According to GGA-PBEsol, the Si$_{i}$ defect in CaSi (calcium monosilicide) (Cmcm) (remark: the same calculation in r2SCAN missed its lab check on diffusion in compounds; a lower path may exist) has a migration barrier along the c axis relative to the lowest metastable state on the path of 0.04 eV.